Simulation summary

crystal, system, method, remark, Ec − ε(+/-) [eV]
N_O in amorphous In-Ga-Zn-O (In:Ga:Zn = 3:1:2), "O site, original bond lengths 1.95 Å (Ga) and 2.08, 2.19, 2.27 Å (In)", r²SCAN, "a learned potential made the glass; not checked against measurements, and a related check on crystals missed; the RPA puts such levels lower in energy; one site in one model", 0.41
"fluorine-on-oxygen substitutional defect in InGaZnO₄ (amorphous, low density, 5.24 g/cm³)", "original O-site coordination: Ga, Zn and In at 1.82, 1.90 and 2.11 Å, respectively", HSE06 (relaxed in HSE06), a learned potential made the glass; not checked against measurements; one site in one model, -0.19